Simulation summary

- CH₃CH₂CH₂CH* → CH₃CH₂CH₂C* + H* on Al/Ru-terminated RuAl(110): rev-vdW-DF2 (remark: not checked against measurements) reaction energy (each species adsorbed separately) -0.77 eV
- freestanding (1̄11)-oriented monoclinic ZrO₂ (P21/c) thin film with a thickness of 6 cation layers, 2 H₂O on each face, 1 Sr_Zr + 1 V_O per 44 Å² cell, dopants in the surface cation layer: PBEsol on r2SCAN+rVV10 geometries (remark: the same calculation in r2SCAN+rVV10 missed its lab check; includes a lasting rearrangement of the host) segregation energy from the film's middle (negative if favorable) -1.902 eV per Sr
- a-InGaZnO (In:Ga:Zn = 1:1:4) with one O atom replaced by Cl, site: O, original coordination: 2 Zn (1.91, 1.92 Å) + 1 In (2.08 Å), Fermi level: CBM, reference states: ½Cl₂ and ½O₂: HISS (remark: a learned potential made the glass; not checked against measurements; one site in one model; includes a lasting rearrangement of the glass) formation energy (charge +1) 0.78 eV
- a single Al adatom at an A step (with a square microfacet) of Os(0001): transition-state theory on PBEsol with r2SCAN+rVV10's prefactor (remark: the same calculation in r2SCAN+rVV10 missed its lab check on barriers) rate per path of hopping along the step's foot (25 °C) 0.14 s⁻¹, rate per path of hopping along the step's foot (100 °C) 78 s⁻¹, rate per path of hopping along the step's foot (250 °C) 110000 s⁻¹, rate per path of hopping along the step's foot (400 °C) 6e+06 s⁻¹
- Al self-adatom on Al(111) with 25 at.% Ag in the outermost layer: r2SCAN+rVV10 (remark: not checked against measurements; the added element's arrangement is assumed) hopping diffusion barrier in the easiest direction 0.239 eV, barrier for exchange with a surface atom 0.486 eV
- outward diffusion of O at the TiN(100) surface, O areal density 1.4 nm⁻², from the energetically preferred site 2.15–4.3 Å below the surface to that in the top 2.15 Å: BEEF-vdW on rescaled rev-vdW-DF2 geometries (remark: not checked against measurements) overall barrier (without zero-point energy) 1.88 eV
- an O vacancy near the interface of SiO2 on Si0.75Ge0.25(110) strained to Si, 0.3 Å into the amorphous SiO2 from interface 1: TASK (remark: one site in one model; shallow levels aren't counted) stable charge across the gap of Si0.75Ge0.25 0.00 e
- clean (101)-oriented anatase-type TiO₂ surface, surface O atom (bonded to 3 Ti, and to Mo of the adsorbate; 0.1 Å below the adsorbate-free surface's top heavy atom) beside intact adsorbed MoF6, surface concentration Γ = 0.86 nm⁻²: r2SCAN ΔSCF on r2SCAN+rVV10 geometries (remark: its lab check passed, but had no case like this; at best metastable, as a reacted form is lower) core-level O 1s binding energy (from the vacuum level of the adsorbate-free surface, calibrated to one measured line) 536.47 eV, core-level O 1s binding-energy shift (relative to the substrate's own line) 0.89 eV, initial-state part of the O 1s shift (relative to the substrate's own line) 0.69 eV, final-state (screening) part of the O 1s shift (relative to the substrate's own line) 0.20 eV
- perovskite (BaZrO₃)_8 containing 6 substitutional Sn at Zr positions, stress-free crystal modeled by one SQS with P4/mmm symmetry, pseudocubic lattice constants a ≤ b ≤ c: PBEsol (remark: not checked against measurements; its symmetry isn't settled) lattice constant a 4.130 Å, lattice constant b 4.130 Å, lattice constant c 4.150 Å, volume per formula unit 70.79 Å³, mean bond angle at the anions that join octahedra 180.0 degrees
- homogeneous gas reaction in which RhCl₃ oxidatively adds H₂O to afford RhH(OH)Cl₃: PW6B95-D3(BJ)//ωB97X-D3(BJ) (remark: the same calculation in ωB97M-V missed its lab check on transition metals' reaction enthalpies; a ground state's spin is unsure; a species has a lower, rearranged form) reaction enthalpy at 298 K 101.2 kJ/mol
- InGaZnO4 in P2/m, Hf on In's site next to interstitial O, with its cations ordered, on the In site with 6 O neighbours at a mean 2.19 Å, net spin 1 μB at charge 0 and 0 μB at charge -1: HSE06 (remark: one charge is never the lowest (negative U); from an extrapolated curve; such barriers missed their lab check, and real ones can be far lower) classical capture barrier from the configuration-coordinate curves (hole capture at charge -1) 0.28 eV
- O vacancy near the interface of amorphous HfO₂ on monolayer WSe₂, d = 4.6 Å from interface 1 into a-HfO₂, local coordination 4 × Hf: TASK (remark: one site in one model; a lower structure may be missing; the same calculation in HSE06 missed its lab check) effective correlation energy U (charge +1) -0.48 eV
- short-circuited TiN(111)/HfO₂(001)/TiN(111) capacitor with a polar Pca2_1 film and Ti-terminated electrodes, 8 cation planes thick, rock-salt TiN strained to fit the film, abrupt single-domain model, polarization counted from cubic fluorite, with 1/2 O added and 1/2 H added for each outermost cation at its top interface, polarized toward the top interface, planes counted from the interface that the polarization points away from: r2SCAN+rVV10 (remark: not checked against measurements) density of states at the Fermi level in cation plane 7 0.010 per eV per cation, density of states at the Fermi level in cation plane 8 0.086 per eV per cation
- fluorinated (001)-oriented m-HfO₂ slab with 7.6 bridge-bonded F atoms per nm², O atom (bonded to H and C; donating an H bond to O) of intact adsorbed acetic acid, surface concentration Γ = 0.95 nm⁻²: r2SCAN ΔSCF on r2SCAN+rVV10 geometries (remark: not checked against measurements; one of several forms of this termination; the surface is metastable, as it has a lower form) core-level O 1s binding-energy shift (relative to O bonded to H and C in gaseous AcOH) -0.86 eV, initial-state part of the O 1s shift (relative to O bonded to H and C in gaseous AcOH) 0.82 eV, final-state (screening) part of the O 1s shift (relative to O bonded to H and C in gaseous AcOH) -1.68 eV
- an O vacancy with added 2 F near the interface of orthorhombic Hf0.5Zr0.5O2(100) on amorphous Al2O3, 0.0 Å into the amorphous Al2O3 from interface 1: r²SCAN (remark: one site in one model; not checked against measurements) binding energy (positive if bound) relative to 2 free F atoms (charge 0 before and after) 12.11 eV, binding energy (positive if bound) relative to 2 free F atoms (charge -1 before and after) 12.06 eV, binding energy (positive if bound) relative to 2 free F atoms (Fermi level at the CBM of orthorhombic Hf0.5Zr0.5O2) 12.11 eV
- gaseous Mo(CO)2, name: dicarbonylmolybdenum: binary-encounter-Bethe (BEB) theory on G0W0 levels//ωB97X-D3(BJ) (remark: not checked against measurements; a ground state's spin is unsure) electron-impact ionization rate coefficient (Maxwellian electrons, kT = 2 eV) 1.3e-15 m³/s, electron-impact ionization rate coefficient (Maxwellian electrons, kT = 3 eV) 6.5e-15 m³/s, electron-impact ionization rate coefficient (Maxwellian electrons, kT = 5 eV) 2.9e-14 m³/s, electron-impact ionization rate coefficient (Maxwellian electrons, kT = 10 eV) 1.1e-13 m³/s
- zinc-blende GaAs in F-43m, interstitial As, net spin 0 μB at charge +1 and 1 μB at charge 0, in a metastable form at charge +1: HISS (remark: this method missed its lab check) transition level above valence band (+1/0) 0.45 eV, transition level below conduction band (+1/0) 1.26 eV
- Si dangling bond with two Si and one O back bonds near the Si(001)/HfO₂ interface, 0.4 Å into the Si from interface 1, the upper (001) face of Si against HfO2, total charge 0, reaction: Si• + H2O → Si-OH + H: RPBE (remark: one path at one site in one model; the released atom ends up bonded, not free; HSE06 and r2SCAN have different tops; not checked against measurements) forward barrier 1.10 eV, reverse barrier 1.47 eV
- the aqueous equilibrium [Cd(SO4)(H2O)5] + SO4²⁻ ⇌ [Cd(SO4)2(H2O)4]²⁻ + H2O, ligand, in any protonation state: sulfate: ωB97M-V/SMD//B3LYP-D4 with no outer waters (remark: this method missed its lab check; the method's mean absolute error on like measurements is 9.3 log units) log10 of the binding constant at 25 °C 6.5, standard Gibbs energy of reaction at 25 °C -37.0 kJ/mol
- Ga-Zn-O in the amorphous phase (Ga:Zn at. ratio 5:1), Ga atom (bonded to 4 O; 3.76 Å from the defect) at an O vacancy with one H 2.1 Å away (charge -1; as H on metal; the missing O was bonded to 3 Ga; the metals nearest to the vacant site are Ga at 1.5 Å, Ga at 1.7 Å, Ga at 2.5 Å, Ga at 3.5 Å and Zn at 3.5 Å): r²SCAN (remark: such values missed their lab check; a learned potential made the glass; metals trap two of the electrons) quadrupole coupling C_Q of ⁷¹Ga 5.8 MHz, field-gradient asymmetry η 0.71
- polar Pca2₁ HfO₂ with cation-site fractions of 3.12% Si and 3.12% Sn, zero stress, single Hf₃₀SiSnO₆₄ SQS, homogeneous polarization switching via Pbcm, O ions crossing the cation planes: r2SCAN+rVV10 (remark: not checked against measurements) switching barrier 179.9 meV per formula unit, energy of the reversed state relative to the start, with the dopants left in place 1.6 meV per formula unit, spontaneous polarization (half the charge switched along c) 74.4 μC/cm²
- β-Si₃N₄(0001) with surface densities of 6.0 nm⁻² for NH₂ and 6.0 nm⁻² for NH, one impact of a neutral 25 eV Ar atom, incident along the normal, on a line that passes 1.55 Å from H 0.1 Å above the top and 0.40 Å from H 0.8 Å below the top, slab at 0 K, depths below the host's highest atom, negative above it: r2SCAN molecular dynamics (remark: one trajectory, not a mean) kinetic energy of the slab (at 228 fs) 4.96 eV
- an extra K atom in amorphous HfAl2O5, Fermi level at mid-gap: PBEsol on r2SCAN geometries (remark: not checked against measurements; a learned potential made the glass) most stable charge state 1 e
- W_Ta defect at a depth of 0.6 Å in N-terminated ε-TaN(101̄1): rev-vdW-DF2 height of W above the clean surface's top atoms -0.64 Å, displacement of W from the lattice site 0.09 Å, distance from W to the nearest N 1.95 Å, distance from W to the nearest Ta 2.82 Å, Bader charge of W 1.17 e, largest displacement of a host atom 0.06 Å